Calculated properties

[r2SCAN-D4//ωB97X-D3(BJ)] intermediate of the gas-phase ligand exchange Ir(acac)(cod) + Si2H6 → IrH(cod) + CH3C(O)CHC(CH3)OSiH2SiH3, singlet, whose only reacting bonds are the old Ir-O and the new Ir-H; acac: acetylacetonate, cod: 1,5-cyclooctadiene (remark: not checked against measurements): relative enthalpy at 298 K (vs. separated reactants) = -57.3 kJ mol⁻¹
[r2SCAN-D4//ωB97X-D3(BJ)] reactant complex of the gas-phase reaction Hf(N(CH3)2)4 + SiH3NHSiH3 → Hf(N(SiH3)2)(N(CH3)2)3 + HN(CH3)2, singlet; second reactant: a molecular model of an imide bridge; surface modeled: silicon nitride (remark: not checked against measurements): relative enthalpy at 298 K (vs. separated reactants) = -35.0 kJ mol⁻¹
[PW6B95-D3(BJ)//ωB97X-D3(BJ)] reactant complex of the gas-phase ligand exchange Si(CH3)3(N(CH3)2) + AlCl3 → SiCl(CH3)3 + Al(N(CH3)2)Cl2, singlet (remark: not checked against measurements): relative enthalpy at 298 K (vs. separated reactants) = -171.4 kJ mol⁻¹
[PW6B95-D3(BJ)//ωB97X-D3(BJ)] reactant complex of the gas-phase oxidative addition CuCp + Si2H6 → Cu(SiH3)2Cp, singlet (remark: not checked against measurements): relative enthalpy at 298 K (vs. separated reactants) = -114.2 kJ mol⁻¹
[PW6B95-D3(BJ)//ωB97X-D3(BJ)] intermediate of the gas-phase ligand exchange Ti(N(CH3)2)4 + AlH3 → TiH(N(CH3)2)3 + AlH2(N(CH3)2), singlet, with both the old and the new bonds (remark: not checked against measurements): relative enthalpy at 298 K (vs. separated reactants) = -144.5 kJ mol⁻¹
[PBE0-D3(BJ)//ωB97X-D3(BJ)] MoF5···HI precursor complex on the gas-phase protolysis pathway to MoF4I + HF, doublet (remark: not checked against measurements): relative enthalpy at 298 K (vs. separated reactants) = -21.9 kJ mol⁻¹
[ωB97M-V//ωB97X-D3(BJ)] pre-reaction complex of the gas-phase addition MoO2Cl2 + HCHO → Mo(HCOO)(OH)Cl2, singlet (remark: not checked against measurements): relative enthalpy at 298 K (vs. separated reactants) = -33.3 kJ mol⁻¹
[r2SCAN-D4//ωB97X-D3(BJ)] reactant complex of the gas-phase oxidative addition RhCp + CH3CH2I → Rh(C2H5)CpI, triplet (remark: not checked against measurements): relative enthalpy at 298 K (vs. separated reactants) = -116.2 kJ mol⁻¹
[r2SCAN-D4//ωB97X-D3(BJ)] AlCl3···CH3OH precursor complex on the gas-phase protolysis pathway to Al(CH3O)Cl2 + HCl, singlet (remark: not checked against measurements): relative enthalpy at 298 K (vs. separated reactants) = -131.7 kJ mol⁻¹
[r2SCAN-D4//ωB97X-D3(BJ)] intermediate of the gas-phase reaction RuCp2 + SiF(OSiH3)3 → RuCpF + Si(OSiH3)3(cyclo[CHCHCHCHCH]), singlet, with both the old and the new bonds; second reactant: a molecular model of a fluoride; surface modeled: silica (remark: not checked against measurements): relative enthalpy at 298 K (vs. separated reactants) = 209.6 kJ mol⁻¹
[PW6B95-D3(BJ)//ωB97X-D3(BJ)] exit-channel complex of the gas-phase Ta(CH3)3Cl2 + Al(CH3)3 → Ta(CH3)4Cl + Al(CH3)2Cl ligand exchange, singlet (remark: not checked against measurements): relative enthalpy at 298 K (vs. separated reactants) = -65.7 kJ mol⁻¹
[r2SCAN-D4//ωB97X-D3(BJ)] pre-reaction complex of the gas-phase ligand exchange Al(CH3)2Cl + AlI3 → Al(CH3)ClI + Al(CH3)I2, singlet (remark: not checked against measurements): relative enthalpy at 298 K (vs. separated reactants) = -114.4 kJ mol⁻¹
[PW6B95-D3(BJ)//ωB97X-D3(BJ)] pre-reaction complex of the gas-phase ligand exchange Pt(CH2CHCH2)2 + AlCl3 → Pt(CH2CHCH2)Cl + Al(CH2CHCH2)Cl2, singlet (remark: not checked against measurements): relative enthalpy at 298 K (vs. separated reactants) = -101.3 kJ mol⁻¹
[PW6B95-D3(BJ)//ωB97X-D3(BJ)] exit-channel complex of the gas-phase RhCl(CO)2 + SiH2I2 → RhI(CO)2 + SiH2ClI ligand exchange, singlet (remark: not checked against measurements): relative enthalpy at 298 K (vs. separated reactants) = -140.6 kJ mol⁻¹
[PW6B95-D3(BJ)//ωB97X-D3(BJ)] exit-channel complex of the gas-phase NbF5 + Al(C2H5)3 → Nb(C2H5)F4 + Al(C2H5)2F ligand exchange, singlet (remark: not checked against measurements): relative enthalpy at 298 K (vs. separated reactants) = -183.4 kJ mol⁻¹
[PBE0-D3(BJ)//ωB97X-D3(BJ)] an intermediate of the gas-phase ligand exchange AlF3 + AlH(CH3)2 → AlHF2 + Al(CH3)2F, singlet, with both the old and the new bonds (remark: not checked against measurements): relative enthalpy at 298 K (vs. separated reactants) = -177.4 kJ mol⁻¹
[r2SCAN-D4//ωB97X-D3(BJ)] the reactant complex of the gas-phase abstraction RhH(CO)4 + CH3 → Rh(CO)4 + CH4, doublet (remark: not checked against measurements): relative enthalpy at 298 K (vs. separated reactants) = -0.9 kJ mol⁻¹
[ωB97M-V//ωB97X-D3(BJ)] initial complex formed between SiH2Cl2 and SiH2 in the gas phase en route to the insertion product SiH3SiHCl2, singlet (remark: not checked against measurements): relative enthalpy at 298 K (vs. separated reactants) = -36.9 kJ mol⁻¹
[PBE0-D3(BJ)//ωB97X-D3(BJ)] the product complex of the gas-phase ligand exchange MoO2Cl2 + AlI3 → MoO2ClI + AlClI2, singlet (remark: not checked against measurements): relative enthalpy at 298 K (vs. separated reactants) = -100.6 kJ mol⁻¹
[PBE0-D3(BJ)//ωB97X-D3(BJ)] intermediate of the gas-phase ligand exchange Nb((CH3)3CN)(N(CH3)2)3 + AlH3 → NbH((CH3)3CN)(N(CH3)2)2 + AlH2(N(CH3)2), singlet, with both the old and the new bonds (remark: not checked against measurements): relative enthalpy at 298 K (vs. separated reactants) = -166.6 kJ mol⁻¹
[ωB97M-V//ωB97X-D3(BJ)] the reactant complex of the gas-phase oxidative addition Ru(CH2CHCHCH2)(CO)2 + NH3 → RuH(CH2CHCHCH2)(NH2)(CO)2, singlet (remark: not checked against measurements): relative enthalpy at 298 K (vs. separated reactants) = -100.7 kJ mol⁻¹
[PBE0-D3(BJ)//ωB97X-D3(BJ)] the reactant complex of the gas-phase protolysis MoH2Cp2 + HCl → MoHCp2Cl + H2, singlet (remark: not checked against measurements): relative enthalpy at 298 K (vs. separated reactants) = -38.1 kJ mol⁻¹
[ωB97M-V//ωB97X-D3(BJ)] WF6···N2H4 precursor complex on the gas-phase protolysis pathway to W(NH2NH)F5 + HF, singlet (remark: not checked against measurements): relative enthalpy at 298 K (vs. separated reactants) = -60.0 kJ mol⁻¹
[ωB97M-V//ωB97X-D3(BJ)] exit-channel complex of the gas-phase WF6 + BH3 → WHF5 + BH2F ligand exchange, singlet (remark: not checked against measurements): relative enthalpy at 298 K (vs. separated reactants) = -25.9 kJ mol⁻¹
[r2SCAN-D4//ωB97X-D3(BJ)] pre-reactive complex for the silylation reaction AlCl3 + SiH2Cl2 → Al(SiHCl2)Cl2 + HCl in the gas phase, singlet (remark: not checked against measurements): relative enthalpy at 298 K (vs. separated reactants) = -41.8 kJ mol⁻¹
[r2SCAN-D4//ωB97X-D3(BJ)] intermediate in the gas-phase ligand-exchange reaction ScBr3 + AlH(CH3)2 → ScHBr2 + Al(CH3)2Br, singlet, with both the old and the new bonds (remark: not checked against measurements): relative enthalpy at 298 K (vs. separated reactants) = -154.0 kJ mol⁻¹
[ωB97M-V//ωB97X-D3(BJ)] reactant complex of the gas-phase abstraction Ir(EtCp)(chd) + CH3 → Ir(cyclo[C(CHCH3)CHCHCHCH])(chd) + CH4, doublet; chd: 1,3-cyclohexadiene (remark: not checked against measurements): relative enthalpy at 298 K (vs. separated reactants) = -4.3 kJ mol⁻¹
[r2SCAN-D4//ωB97X-D3(BJ)] PtCl2(CO)2···CH3OH precursor complex on the gas-phase protolysis pathway to Pt(CH3O)Cl(CO)2 + HCl, singlet (remark: not checked against measurements): relative enthalpy at 298 K (vs. separated reactants) = -23.7 kJ mol⁻¹
[r2SCAN-D4//ωB97X-D3(BJ)] reactant complex of the gas-phase reaction Si(CH3)3(NHSi(CH3)3) + Si(O)(OSiH3)3 → Si(CH2)(CH3)2(NHSi(CH3)3) + Si(OH)(OSiH3)3, doublet; second reactant: a molecular model of a non-bridging oxygen, which is an Si-O radical; surface modeled: silica (remark: not checked against measurements): relative enthalpy at 298 K (vs. separated reactants) = -80.4 kJ mol⁻¹
[ωB97M-V//ωB97X-D3(BJ)] intermediate in the gas-phase ligand-exchange reaction Al(CH3)2Cl + AlI3 → Al(CH3)ClI + Al(CH3)I2, singlet, with both the old and the new bonds (remark: not checked against measurements): relative enthalpy at 298 K (vs. separated reactants) = -85.6 kJ mol⁻¹
[r2SCAN-D4//ωB97X-D3(BJ)] reactant complex of the gas-phase reaction MoH2Cp2 + cyclo[OSiH2OSiH2OSiH2OSiH2] → MoH(OSiH2OSiH2OSiH2OSiH3)Cp2, singlet; second reactant: a molecular model of a siloxane ring of four Si; surface modeled: silica (remark: not checked against measurements): relative enthalpy at 298 K (vs. separated reactants) = -27.9 kJ mol⁻¹
[PBE0-D3(BJ)//ωB97X-D3(BJ)] intermediate of the gas-phase reaction Hf(CH3O)(MeCp)2(CH3) + cyclo[NHSiH2NHSiH2] → Hf(NHSiH2NHSiH2OCH3)(MeCp)2(CH3), singlet, with both the old and the new bonds; second reactant: a molecular model of a silazane ring of two Si; surface modeled: silicon nitride (remark: not checked against measurements; a structure keeps a stray imaginary mode): relative enthalpy at 298 K (vs. separated reactants) = -63.9 kJ mol⁻¹